DFT results

ωB97M-V/SMD//B3LYP-D4 with no outer waters run on [TeCl4(H2O)2]⁰(aq), octahedral, singlet finished: minimum Te–Cl Wiberg bond order = 0.51, greatest Wiberg index W(Te–Cl) = 0.77, WBI_min(Te–OH2) = 0.14, largest Te–water Wiberg bond order = 0.15